Computed values

10H-SiC (P3m1) by DFT-r2SCAN → hole conductivity effective mass (directional harmonic mean) 0.605 m₀; vs experimental value: SiC (6H, P63mc): hole mass = 1 m_e (single overall value)
Nb3TeI7 (P3m1, trigonal), +1.6% uniaxial strain along [11-20] by rev-vdW-DF2 (remark: doubtful) → hole conductivity effective mass (directional harmonic mean) 2.265 m₀
C6N6O3 (P21) by rVV10 (remark: doubtful) → hole conductivity effective mass (directional harmonic mean) 5.370 m₀
HfZrPtS6 (P3m1) by vdW-DF3-opt2 → hole conductivity effective mass (directional harmonic mean) 0.837 m₀